* triclinic C16H18ClNO (P-1, #2): r2SCAN+rVV10 shifted to the HSE06 gap refractive index at 589 nm (at 28° from b) 1.60, refractive index at 589 nm (at 40° from a) 1.86, refractive index at 589 nm (at 47° from c) 1.92